| formula | space group | case | measured | theory | remark | result |
|---|---|---|---|---|---|---|
| B5AlN4P2 | R3 | (0001) plane strained biaxially by -1% | - | LDA | - | calculated Eg^dir 2.563 eV |
| SrPbW2S8 | I-4 | - | - | PBE0 | - | calculated Eg^dir 2.649 eV |
| SiGeC2 | P3m1 | under an applied pressure of 4 GPa | - | r²SCAN0 | - | calculated Eg^dir 5.316 eV |
| Ca2Ni2O5 | P4/mmm | (110) plane strained biaxially by +1.2% | - | HSE06 | doubtful | calculated Eg^dir 0.894 eV |
| WO3 (tungstia) | Pm-3m | shear strain of +3% between the [110] and [001] directions | unstrained WO3 (P21/c): smallest direct gap 3.5 eV (direct optical gap, photoelectrochemical) | r²SCAN0 | - | calculated Eg^dir 3.719 eV |
| C8H6CrSe4 | P-1 | - | - | HSE06 | - | calculated Eg^dir 2.450 eV; mh* (harmonic average over directions) 1.796 m_e |
| C8H5ClN4 | P-1 | - | - | rVV10 | doubtful: the cell isn't fully relaxed | calculated Eg^dir 2.575 eV |
| Sr3MoO6 | C2/m | - | - | evGW0@r²SCAN | - | calculated Eg^dir 4.444 eV |
| Ca2TiO4 | P4_122 | - | - | mBEEF | - | calculated Eg^dir 3.816 eV |
| HfPbSi2O8 | P3 | - | - | r2SCAN | - | calculated Eg^dir 2.345 eV |
| W3MoO12 | I4mm | (110) plane strained biaxially by -1% | - | PBEsol | - | calculated Eg^dir 0.345 eV |
| C15H10O2 | P-1 | - | - | r²SCAN+D3(BJ)-ATM | - | calculated Eg^dir 1.909 eV |
| CH3Cl | P2_1/c | - | - | HSE06+D3(BJ) | - | calculated Eg^dir 7.020 eV |
| PdS2I6 | P-1 | - | - | SOGGA11-X | - | calculated Eg^dir 3.273 eV |
| KHgF3 | Pm-3m | - | - | HSE06 | - | calculated Eg^dir 5.168 eV; G_VRH 14.33 GPa; aggregate Young's modulus Y (VRH) 39.63 GPa; elastic stiffness coefficient c11 94.73 GPa; elastic stiffness coefficient c12 37.49 GPa; elastic stiffness coefficient c44 8.66 GPa |
| Hf5S2Se6Te2 | P3m1 | (0001) plane strained biaxially by +2.4% | - | HSE06+D3(BJ) | - | calculated Eg^dir 0.922 eV |
| Ag2AuGaF6 | C2/m | - | - | r2SCAN | - | calculated Eg^dir 1.603 eV |
| Ba2SrLu4O9 | R32 | - | - | HSE06 | - | calculated Eg^dir 4.653 eV |
| Sr2Cu2MgO2Se2 | I4/mmm | - | - | PBEsol | - | calculated Eg^dir 1.224 eV |
| InAl5As5Sb | Cm | -0.8% [010] uniaxial strain | - | HSE06 | - | calculated Eg^dir 1.693 eV; E_strain 0.534 meV per atom; longitudinal stress in uniaxial tension (+) or compression (−) -0.845 GPa |
| In3Ga2AlP6 | Pm | - | - | HSE06@PBE | - | calculated Eg^dir 1.897 eV |
| La6O6SeS2 | P-31m | on the lattice of Yb6O6SeS2 | - | HSE06 | - | calculated Eg^dir 4.281 eV |
| C22H24Te4 | P-1 | - | - | HSE06+D3(BJ) | doubtful: the cell isn't fully relaxed | calculated Eg^dir 1.638 eV; mh* (harmonic average over directions) 3.253 m_e |
| Ac2SiI2 | P-3m1 | (0001) plane strained biaxially by -2% | - | r²SCANh | - | calculated Eg^dir 0.802 eV |